Computed values

| crystal | functional | remark | electronic dielectric constant ε$_{el}$ | static relative permittivity |
|---|---|---|---|---|
| 64.6HfO$_2$·11.6Al$_2$O$_3$·10.4Nb$_2$O$_5$·13.4ZrO$_2$ glass | r2SCAN+rVV10 | a learned potential made the glass | 4.31 | 18.2 |
| 91.3SiO$_2$·5.4Al$_2$O$_3$·3.3B$_2$O$_3$ glass | r2SCAN+rVV10 | a learned potential made the glass | 2.18 | 4.03 |